First-principles data

Within harmonic transition-state theory on RPBE//rev-vdW-DF2, the reaction AlH2(Me-amd)* → AlH2* + Me-amd* on Ir(111) (Me-amd: N,N'-dimethylacetamidinate) is found to have a log10 of the reaction probability per collision from the gas (300 °C) of 0.0. Within harmonic transition-state theory on RPBE//rev-vdW-DF2, the reaction Ru(C2H5)Cp(CO)2* → Ru(C2H4)Cp(CO)2* + H* on Ru(0001) precovered with 3.8 NH per nm² (in-plane cell area 1.59 nm²) (remark: may be too fast, as any rise to the separated fragments isn't counted) is found to have a log10 of the reaction probability per collision from the gas (300 °C, if the layer doesn't block it) of -17.6. N₂H₄* → NH₂NH* + H* on acac-precovered Rh(111) (1.3 acac/nm²) (1.57 nm² cell, acac: acetylacetonate) was studied in harmonic transition-state theory on optB88-vdW//rev-vdW-DF2 (remark: the same calculation in rev-vdW-DF2 missed its lab check on clean surfaces' barriers; any barrier to entering the layer is left out), where its log10 of the reaction probability per collision from the gas (300 °C, if the layer doesn't block it) equals 0.0. Within harmonic transition-state theory on RPBE//rev-vdW-DF2, the reaction CO* → C* + O* on Mo(110) precovered with 7.1 CO per nm² (1.12 nm² cell) (remark: the barrier may be too high, as the path starts above the reactants' lowest state; any barrier to entering the layer is left out) is found to have a log10 of the reaction probability per collision from the gas (300 °C, if the layer doesn't block it) of -7.5.